Calculated properties

DFT (LDA) predicts that Ca4SiIBr3 in P-43m (remark: doubtful: the cell and its end members may not have kept one structure) has a mixing enthalpy with respect to P-43m Ca4SiBr4 and P-43m Ca4SiI4 of 37.86 meV/atom.